Calculated properties

Compound; Space group; Method; Width of the hyperbolic frequency range [eV]; Average interband ε₂ between 800 and 2500 nm
CaCu5In2; Immm; r2SCAN; 0.00; 46